{"formula": "SiO₂ (amorphous, Si:OH = 6:1, model formula Si₃₆O₇₅H₆)", "case": "one triplet O2 molecule, at one cell's lowest site, centred 3 Å from the nearest atom of the undisturbed glass, closest contact O to O 2.97 Å, at rest", "xc": "r2SCAN+rVV10", "remark": "the glass is a bond-switching model; the search can miss sites where the gas takes an electron or reacts", "highest harmonic frequency of the guest (host atoms fixed) [1/cm]": 1630, "2nd highest harmonic vibrational wavenumber of the guest in the rigid glass [1/cm]": 120, "3rd highest harmonic vibrational wavenumber of the guest in the rigid glass [1/cm]": 110, "4th highest harmonic frequency of the guest (host atoms fixed) [1/cm]": 70, "5th highest harmonic frequency of the guest (host atoms fixed) [1/cm]": 60, "6th highest harmonic frequency of the guest (host atoms fixed) [1/cm]": 50}
{"formula": "amorphous silicon oxycarbide with 9% C and no H (modelled as Si42C10O64)", "case": "one H2O molecule, at one cell's lowest site, centred 2.31 Å from the nearest atom of the undisturbed glass, closest contact H to O 1.82 Å, at rest", "xc": "r2SCAN+rVV10", "remark": "the glass is a bond-switching model; for the intact gas, which may also react with the glass", "7th highest harmonic frequency of the guest (host atoms fixed) [1/cm]": 310, "8th highest harmonic frequency of the guest (host atoms fixed) [1/cm]": 290, "9th highest harmonic frequency of the guest (host atoms fixed) [1/cm]": 250}
{"formula": "densified glassy SiO₂", "case": "one CO2 molecule, at one cell's lowest site, centred 2.48 Å from the nearest atom of the undisturbed glass, closest contact C to O 2.58 Å, at rest", "xc": "r2SCAN+rVV10", "remark": "the glass is a bond-switching model", "7th highest harmonic frequency of the guest (host atoms fixed) [1/cm]": 130, "8th highest harmonic frequency of the guest (host atoms fixed) [1/cm]": 100, "9th highest harmonic frequency of the guest (host atoms fixed) [1/cm]": 90}
{"formula": "hydrogenated amorphous carbon (a-C:H) with 36% H (modelled as C96H54)", "case": "one HCl molecule, at one cell's bottleneck, in a ring of 27 C atoms, centred 1.48 Å from the nearest atom of the undisturbed glass, closest contact H to C 1.45 Å, at the transition state", "xc": "r2SCAN+rVV10", "remark": "the glass is a bond-switching model; for the intact gas, which may also react with the glass", "highest harmonic frequency of the guest (host atoms fixed) [1/cm]": 1980, "2nd highest harmonic vibrational wavenumber of the guest in the rigid glass [1/cm]": 900, "3rd highest harmonic vibrational wavenumber of the guest in the rigid glass [1/cm]": 520, "4th highest harmonic frequency of the guest (host atoms fixed) [1/cm]": 370, "5th highest harmonic frequency of the guest (host atoms fixed) [1/cm]": 240}